First-principles data

According to a mean-field microkinetic model on RPBE//rev-vdW-DF2 (worse than guessing on published processes), the Mo((CH3)3CN)2Cl2/N2O thermal ALD process for Mo on Mo(110) (doses: 10 Pa for 2 s then 100 Pa for 10 s, with 5 s purges) (remark: this model missed its lab check; the model has no sink for the precursor's carbon, so any that stays limits growth; saturation is unsure, as dense layers rebuild the surface; no growth of Mo, with solid Mo4O11 favoured; that may be false, as this functional puts deposition too far uphill) has a net Mo deposition per ALD cycle at 100 °C of 0.00 atoms/nm², a net Mo deposition per ALD cycle at 200 °C of 0.00 atoms/nm², a net Mo deposition per ALD cycle at 300 °C of 0.00 atoms/nm² and a net Mo deposition per ALD cycle at 400 °C of 0.00 atoms/nm².